Computed values

We ran r²SCAN on an amorphous mixed oxide of indium, gallium and zinc in the atomic proportions 4:1:1 (defect-free) (remark: such values missed their lab check; a learned potential made the glass) and found that its ensemble average of the mean ¹⁷O C_Q magnitude over 7 quenched structures is 3.27 MHz, its mean absolute ¹⁷O quadrupolar coupling constant C_Q (minimum of 7 quenched samples) is 2.98 MHz, its maximum over 7 quenched structures of the average absolute quadrupolar coupling C_Q for ¹⁷O is 3.58 MHz, its 1σ scatter of the mean quadrupole coupling constant magnitude C_Q of ¹⁷O over 7 quenched samples is 0.19 MHz, its mean size of the quadrupole coupling C_Q of ⁶⁷Zn, mean over 7 quenched samples is 22.2 MHz and its minimum mean magnitude of the ⁶⁷Zn nuclear quadrupole coupling constant C_Q over 7 quenched samples is 17.1 MHz.
When the 84 O atoms in amorphous Ga-Zn oxide (Ga:Zn = 1:2) (defect-free, quenched sample 5) is calculated with LAK on r2SCAN geometries (remark: such values missed their lab check; a learned potential made the glass), the mean abs(C_Q) of O-17 over all sites is 3.39 MHz, the site-averaged magnitude of the ¹⁷O NMR quadrupolar coupling C_Q (43 sites with 3 metal atoms in the first coordination shell) is 4.38 MHz and the site-averaged magnitude of the ¹⁷O NMR quadrupolar coupling C_Q (40 sites with 4 metal atoms in the first coordination shell) is 2.37 MHz.
We ran r2SCAN with semicore states on the 84 O atoms in amorphous InZnO_x (In/Zn = 1/2) (quenched structure 5, no defects) (remark: such values missed their lab check; a learned potential made the glass) and found that its mean abs(C_Q) of O-17 over all sites is 2.53 MHz, its site-averaged magnitude of the ¹⁷O NMR quadrupolar coupling C_Q (9 sites with 3 metal atoms in the first coordination shell) is 4.12 MHz and its site-averaged magnitude of the ¹⁷O NMR quadrupolar coupling C_Q (73 sites with 4 metal atoms in the first coordination shell) is 2.36 MHz.
We ran r2SCAN with semicore states on the 78 O atoms in amorphous InZnO_x (In/Zn = 1/5) (quenched structure 5, no defects) (remark: such values missed their lab check; a learned potential made the glass) and found that its mean abs(C_Q) of O-17 over all sites is 2.35 MHz, its site-averaged magnitude of the ¹⁷O NMR quadrupolar coupling C_Q (6 sites with 3 metal atoms in the first coordination shell) is 3.49 MHz, its site-averaged magnitude of the ¹⁷O NMR quadrupolar coupling C_Q (65 sites with 4 metal atoms in the first coordination shell) is 2.32 MHz and its site-averaged magnitude of the ¹⁷O NMR quadrupolar coupling C_Q (7 sites with 5 metal atoms in the first coordination shell) is 1.61 MHz.
We ran LAK on r2SCAN geometries on the 108 O atoms in amorphous InGaO_x (In/Ga = 1/2) (quenched structure 5, no defects) (remark: such values missed their lab check; a learned potential made the glass) and found that its mean abs(C_Q) of O-17 over all sites is 4.13 MHz, its site-averaged magnitude of the ¹⁷O NMR quadrupolar coupling C_Q (82 sites with 3 metal atoms in the first coordination shell) is 4.60 MHz and its site-averaged magnitude of the ¹⁷O NMR quadrupolar coupling C_Q (25 sites with 4 metal atoms in the first coordination shell) is 2.53 MHz.